crystal  symmetry  method  remark  result
V2OH2F2  C2/c  r²SCAN+rVV10  doubtful  hole mass (harmonic mean over directions) 3.725 m_e
Te4Bi3AsCl4  Cm  r²SCAN+D3(BJ)  -  hole mass (harmonic mean over directions) 0.734 m_e; energy of mixing from TeAsCl and TeBiCl in the P63mc structure 6.630 meV/atom
TlCdCrCl6  P312  PBEsol  -  hole mass (harmonic mean over directions) 3.434 m_e; shear modulus (Hill average) 7.91 GPa; Young's modulus (Hill average) 21.15 GPa; elastic constant C11 43.14 GPa; elastic constant C12 24.43 GPa; elastic constant C13 15.34 GPa
YPSe4  P-1  rVV10  doubtful  hole mass (harmonic mean over directions) 1.137 m_e